Calculated properties

1. the reaction CH3F* → CH3* + F* on Si/Ti-terminated Ti5Si3(0001): harmonic transition-state theory on optB88-vdW//rev-vdW-DF2 (remark: the same calculation in rev-vdW-DF2 missed its lab check on barriers; the program warned about an electronic state) 200 °C forward rate constant, log10(k/s⁻¹) 9.4, 300 °C forward rate constant, log10(k/s⁻¹) 10.1, 400 °C forward rate constant, log10(k/s⁻¹) 10.6, log10 of the site-normalized backward rate constant in s⁻¹ at unit coverages, 300 °C -22.6, log10 of the reaction probability per gas-surface collision at 300 °C -0.3
2. second transition structure for HO$_2$⁻ oxidation of the Si-Si bond in water, Si(SiH$_3$)F$_2$-SiH$_3$ cluster model of silicon, 2 further explicit waters, etchant at 1 mol/L, multistep oxidation; at this point: Si-O forms, Si-Si breaks, O-O breaks and H transfer: ωB97M-V/SMD//B3LYP-D4 Wiberg bond index (WBI) for the Si-Si bond to the departing group 0.68, intrinsic atomic orbital (IAO) charge on the Si center 1.30 e, leaving Si atom charge (IAO) 0.27 e
3. gallium nitride (GaN) in P6$_3$mc, primary Ga recoil, one trajectory in a 192-atom wurtzite supercell at 0 K, primary knock-on atom bound to 4 N and given 51.4 eV of kinetic energy, impulse approx. 3° from [10$\bar{1}$0] and 59° from aiming at a bonded neighbour, launch line offset 0.6 Å from the N atom 3.7 Å ahead: HSE06 on r2SCAN geometries (remark: not checked against measurements) stored energy of the relaxed damage 16.48 eV
4. clean InAs(110), reaction PH2C(CH3)3(g) → PHC(CH3)3* + H* (dissociative adsorption; PHC(CH3)3 goes to the In atom and H to the As atom) at two bonded surface atoms (bare In and bare As), 1.57 nm² cell: transition-state theory on HSE06-D3(BJ)//r2SCAN+rVV10 (remark: r2SCAN+rVV10 missed its lab check on barriers) log10[k(400 °C)/s⁻¹], starting from the adsorbed state 1.9, log10[k(550 °C)/s⁻¹], starting from the adsorbed state 3.9, log10[k(700 °C)/s⁻¹], starting from the adsorbed state 5.4
5. Ga vacancy point defect near the junction of GaN(0001) and Al$_{0.5}$Ga$_{0.5}$N lattice-coherent with it in the plane, GaN side of interface 2, the N-face (000$\bar{1}$) of GaN facing Al$_{0.5}$Ga$_{0.5}$N, 4.2 Å in, 4 N neighbours: DFT-HSE06 (remark: one site in one model; this method missed its lab check) vertical transition level relative to the valence band maximum of GaN, q = -2 → -3 2.94 eV, E(q = -3, geometry of q = -2) − E(q = -3, relaxed geometry) 0.70 eV, vertical transition level relative to the valence band maximum of GaN, q = -3 → -2 1.70 eV, E(q = -2, geometry of q = -3) − E(q = -2, relaxed geometry) 0.54 eV, mass-weighted distortion ΔQ (-2/-3) 1.8 amu^½ Å
6. aminated m-HfO$_2$(001) with 3.8 bridging NH$_2$/nm² and 3.8 bridging OH/nm², surface O atom (bonded to 2 Hf; accepting an H bond from N; 0.9 Å below the adsorbate-free surface's top heavy atom) beside reacted Sn(NMe2)4 (turned into C8H25N4Sn (with H from the slab, on Hf and N)), surface coverage 0.95 nm⁻²: HSE06 ΔSCF on r2SCAN+rVV10 geometries (remark: its lab check passed, but had no case like this; the surface is metastable, as it has a lower form; other products may be lower) O 1s binding energy (referenced to the vacuum level of the adsorbate-free surface, calibrated to one measured line) 533.88 eV, ΔE$_B$(O 1s) relative to the substrate line -0.81 eV
7. bilayer of H-WSeTe (Se-W-Te from the bottom) in AbA CaC stacking, stacking written from the bottom layer up, anion sites capitalized: HSE06-D3(BJ) on r2SCAN+rVV10 geometries (remark: not checked against measurements) potential step ΔV (upper minus lower vacuum) 1491.7 mV
8. amorphous InGaZnO4 with 6.9 OH per nm², band of the Si-Cl stretch of Cl bonded to Si (the lower in wavenumber of 2 such; one mode per cell) at the reacting site after the step O-Si(SiCl3)Cl2* + H2O → O-Si(SiCl3)Cl(OH)* + HCl (earlier: Si2Cl6 binds at O-H and loses Cl as HCl; SiCl3 = trichlorosilyl), 1.2 nm² cell: r2SCAN+rVV10 (remark: one small patch, and a learned potential made the glass; the product may have lower forms) average length of the stretching bonds 2.110 Å, k$_∥$ (Cartesian, interatomic, along the bond) 9.9 eV/Å², share of the assigned vibration in the band 56 %
9. HfSiO4 in I41/amd, Ni on Hf's site, net spin 2 μB at charge -2 and 1 μB at charge -3: DFT-r2SCAN (remark: such energies were too low in their lab check) vertical defect-to-conduction-band transition energy, initial charge -3 1.10 eV, vertical luminescence energy for valence-band hole capture, initial defect charge -3 4.89 eV
10. N DB with two Si back bonds near the Si$_3$N$_4$/Al$_{0.25}$Ga$_{0.75}$N interfaces on the polar faces, 2.4 Å into the amorphous Si3N4 from interface 2, the N face, (000-1), of Al0.25Ga0.75N against Si3N4, total charge 0, reaction: N-H + H′2 → N-H′ + HH′: DFT-HSE06 (remark: one path at one site in one model; an end point may not be fully relaxed; the path dips below its end; not checked against measurements) final-state energy E$_{FS}$ measured from the neutral passivated site and gas-phase H$_2$ at infinite separation 0.41 eV
11. β-Si3N4(0001) with 6.0 Cl and 6.0 NH per nm², etch step (*N)2SiCl2 + HF(g) → (*N)SiCl2F + *NH (HF breaking the Si-N back bond; once the site has reacted with 1 HCl; the site also has a dative bond to *NH2), 1.50 nm² cell: r2SCAN+rVV10 (remark: includes the relief of any strain from the step before; other bonds change too) Δμ$_z$ per cell (surface with adsorbed products − initial surface, z pointing out of the surface) 0.29 e Å
12. thermal ALD of iridium from (ethylcyclopentadienyl)(1,3-cyclohexadiene)iridium(I) and NH$_3$ on Ir(100), doses: 10 Pa for 2 s then 100 Pa for 10 s, with 5 s purges, chd: 1,3-cyclohexadiene: a mean-field microkinetic model on optB88-vdW//rev-vdW-DF2 (worse than guessing on published processes) (remark: this model missed its lab check; the model has no sink for the precursor's carbon, so any that stays limits growth; near this end, the cycles swing, perhaps falsely, and their mean is taken) ALD window start temperature (temperature scan 50 to 400 °C) 375 °C